* GaPt2Sc2 [Immm], Si substitutional on Ga (SiGa), 1 out of 6: DFT (r2SCAN) density of electronic states g(E) within roughly 0.4 eV on either side of the Fermi level 0.621 states/eV per atom